According to r2SCAN meta-GGA, GeNb2O5 (#14) has a volume of 13.0 Å³ per atom.

According to r2SCAN meta-GGA, Cr6Ru (P21/m) has a volume of 13.2 Å³ per atom.